DFT results

formula; system; theory; melting point [K]; experimental value
B1 barium sulphide; under 1 GPa pressure; DFT (r2SCAN); 2531; BaS (Fm-3m) at ambient pressure: melting point = 2205 °C
rock-salt lithium fluoride; -; DFT (r2SCAN); 1178; melting point = 845 °C (cubic)